Computed values

r2SCAN+rVV10 predicts that the reaction Hf(NMe2)4 → HfC8H24N4(H)* (in which the surface's O-H bond parts, with what it took from the surface in brackets; Hf(NMe2)4 = tetrakis(dimethylamido)hafnium) at a full inhibitor layer of butanoic acid (bound by nPrCOOH + OH* → C4H7O2* + H2O; 5.0 per nm²), less one molecule per cell, on a-HfO2 with an OH site density of 6.7 sites/nm² (1.19 nm² supercell) (remark: not checked against measurements; one patch of a glass that a learned potential made) has a transition-state energy relative to the separated reactants of 0.16 eV and an activation energy E_a referenced to the adsorbed state of 1.02 eV.
rev-vdW-DF2//r2SCAN+rVV10 gives the reaction Ru(tmm)(CO)3 → C7H5O3Ru* + H* (by C-H scission; Ru(tmm)(CO)3 = tricarbonyl(trimethylenemethane)ruthenium) at a full inhibitor layer of butanoic acid (bound by nPrCOOH → C4H7O2* + ½ H2; 6.3 per nm²) on bare ruthenium(0001) (1.57 nm² supercell) (remark: not checked against measurements; from a constrained structure, not a true saddle; the inhibitors move aside, over an unknown barrier) a transition-state energy relative to the separated reactants of 7.12 eV, an activation energy E_a referenced to the adsorbed state of 7.41 eV and a ΔE‡ shift of the TS level by the inhibitor (inhibited − uninhibited, best site on each) of 10.15 eV.
rev-vdW-DF2//r2SCAN+rVV10 predicts that the reaction [C6H6N]* + Hf(MeCp)2Me(OMe) → Me* + [C6H6N]Hf(MeCp)2(OMe) (Hf(MeCp)2Me(OMe) = methoxo(methyl)bis(methylcyclopentadienyl)hafnium) at a full inhibitor layer of aniline (bound by aniline → C6H6N* + ½ H2; 5.4 per nm²), less one molecule per cell, on bare Cu(111) (1.48 nm² cell) (remark: not checked against measurements; a surface atom is drawn up, over an unknown barrier; from a constrained structure, not a true saddle; the top may be a constrained point on the way into the layer) has a transition-state energy relative to the separated reactants of 1.75 eV.
r2SCAN+rVV10 predicts that the reaction [C6H5N]H* + Ta(NtBu)(NMe2)3 → [C6H5N]Ta(NtBu)(NMe2)2* + HNMe2 (Ta(NtBu)(NMe2)3 = (tert-butylimido)tris(dimethylamido)tantalum) at a full inhibitor layer of aniline (bound by aniline → C6H6N* + ½ H2; 2.7 per nm²) on bare tungsten(110) (1.48 nm² supercell) (remark: not checked against measurements) has a transition-state energy relative to the separated reactants of 0.34 eV, an activation energy E_a referenced to the adsorbed state of 1.36 eV, a ΔE_rxn (separated reactants → adsorbed products) of -0.53 eV and a ΔE_r for non-interacting reactants going to non-interacting products of -0.58 eV.